Computed values

We ran PBEsol on CdGa4P4S in Cm and found that its electron effective mass m* is 0.14 m₀.
When a neutral P antisite on the Sb site (site 1 of 2) in Al8PAs5Sb2 in Pm (cell size N_atoms = 48) is calculated with r2SCAN, the mean radial shift ⟨Δr⟩ of the defect's first neighbours (negative if inward) is -0.208 Å and the maximum atomic displacement in the host lattice is 0.225 Å.
We ran PBEsol on Ti3CoPd2 in P4/mmm and found that its N(E) within ~0.2 eV of EF is 1.318 states/eV per atom, its spin polarization around the Fermi energy is 3.14 % and its maximum local spin moment is 0.298 μB.
When CsScTl2Cl6 in R3 is calculated with PBEsol, the cell parameter a is 7.681 Å and the unit-cell parameter c is 19.70 Å.
We ran HSE06 on the (110) surface of CaBi2O4 in Fdd2 (8.2 Å film) and found that its ionization potential is 4.39 eV.
When CaGa4 in C2/m is calculated with PET-OMat-S (machine-learned potential) (remark: doubtful), the cell volume per atom is 20.9 Å³/atom.
When I substituting for Te (site 1 of 2) in Sc8SiAs3Te4 in R-3m (1 in 8) is calculated with r2SCAN, the cell parameter a is 7.977 Å, the unit-cell parameter c is 20.13 Å, the average bond length at the dopant site (6 nearest neighbors) is 3.135 Å and the relative change in volume per atom is 0.640 %.
When a thin (110)-oriented layer of Mg4ZnGa (t ≈ 12 Å, outermost Ga atoms replaced with In) is calculated with HSE06 (remark: doubtful), the N(E) within ~0.2 eV of EF is 0.361 states/eV per atom.
When SrTiNiAs2 in I-4m2 is calculated with MACE-MPA-0 (machine-learned potential), the Hill shear modulus is 28.93 GPa, the E_Hill is 76.05 GPa, the elastic tensor component C11 is 126.0 GPa, the elastic tensor component C12 is 46.32 GPa, the elastic tensor component C13 is 45.68 GPa and the elastic tensor component C33 is 93.29 GPa.
We ran rMS-RPBEl on a neutral Cl vacancy defect (site 3 of 3) in TiCl3 in C2/c (32-atom supercell, Ti-rich conditions) (remark: doubtful: it includes the strain energy of another functional's geometry) and found that its E_f is 0.36 eV.
When Cs4CrSe2S2 in C2 is calculated with PBEsol, the computed electronic band gap is 0.59 eV.
When the (100) face of Sc4SiPS2 in I-4m2 (thickness t = 13.1 Å) is calculated with LDA, the WF is 3.99 eV.